DFT results

| Crystal | Symmetry | Case | Theory | Configurational energy relative to the ordered Cm structure containing 48% unlike pairs [meV/atom] |
|---|---|---|---|---|
| In2Ga5As7 | Cm | Cm order with 33% unlike pairs | GGA-PBE | 1.533 |